HSE06 on r²SCAN+rVV10 geometries predicts that an La_Hf–V_O pair at the 180° domain wall lying in the (010) plane of the polar o-phase (Pca2₁) of HfO2 (with tetragonal displacements continuing across the wall and no slip of the polar layers, defect associate of charge +1 occupying (0, 0, 0) and (-0.25, -0.25, -0.25) in reduced coordinates of the nonpolar parent, 3-fold coordinated oxygen site, 53 Å² of wall per associate) (remark: not checked against measurements; the defect's form is only metastable; uncorrected for its images' field, which can attract the wall; the defect changes its form as the wall passes) has a magnitude of ΔE between the domains on either side of the wall of 0.271 eV.

r²SCAN on r²SCAN+rVV10 geometries gives an Y_Zr–V_O pair at the 180° domain wall lying in the (010) plane of the polar o-phase (Pca2₁) of ZrO2 (with tetragonal displacements continuing across the wall and no slip of the polar layers, defect associate of charge +1 occupying (0, 0, 0) and (-0.25, -0.25, 0.25) in reduced coordinates of the nonpolar parent, 3-fold coordinated oxygen site, 54 Å² of wall per associate) (remark: not checked against measurements; uncorrected for its images' field, which can attract the wall) a magnitude of ΔE between the domains on either side of the wall of 0.042 eV.

r²SCAN+rVV10 predicts that Y in place of Hf at the 180° domain wall on (100) in polar orthorhombic (Pca21) Hf0.5Zr0.5O2 (with the tetragonal pattern kept and the polar layers in register, cations ordered in planes that alternate along c, charge -1, defect at (0, 0, 0) of the non-polar parent's cell, one defect per 51 Å² of wall) (remark: not checked against measurements; the two domains differ here, though by symmetry they shouldn't; uncorrected for its images' field, which can attract the wall) has a magnitude of ΔE between the domains on either side of the wall of 0.034 eV.

PBEsol on r²SCAN+rVV10 geometries gives an Al_Zr–V_O pair at the 180° domain wall lying in the (100) plane of the polar o-phase (Pca2₁) of ZrO2 (with tetragonal displacements continuing across the wall and no slip of the polar layers, defect associate of charge +1 occupying (0, 0, 0) and (0.25, -0.25, 0.25) in reduced coordinates of the nonpolar parent, 3-fold coordinated oxygen site, 51 Å² of wall per associate) (remark: not checked against measurements; the defect partly reverses its neighbours; uncorrected for its images' field, which can attract the wall) a magnitude of ΔE between the domains on either side of the wall of 0.228 eV.

HSE06 on r²SCAN+rVV10 geometries predicts that a missing O atom at the (010) 180° domain wall of ferroelectric orthorhombic Hf0.5Zr0.5O2 (space group Pca2₁) (with the tetragonal pattern kept and the polar layers in register, cations ordered in planes that alternate along c, at +1% biaxial strain across the polar axis, charge +2, defect at (0.25, 0.75, 0.25) of the non-polar parent's cell, 3-fold O site, one defect per 53 Å² of wall) (remark: not checked against measurements; the periodic cell distorts the wall's potential step; uncorrected for its images' field, which can attract the wall) has a magnitude of ΔE between the domains on either side of the wall of 0.012 eV.